Calculated properties

When one copper atom on an unsupported 1T-phase SnS2 monolayer with one sulfur vacancy on the upper side is calculated with RPBE on r2SCAN+rVV10 geometries (remark: the same calculation in r2SCAN+rVV10 missed its lab check), the binding energy at the global-minimum site with respect to the free atom, positive if bound is 2.99 eV, the ETS − E_free atom for penetration through the sheet is -1.00 eV, the energy at the most stable site relative to an adatom on the pristine sheet is -0.78 eV and the energy change from an adatom on the pristine sheet to the transition state for crossing the sheet is 1.22 eV.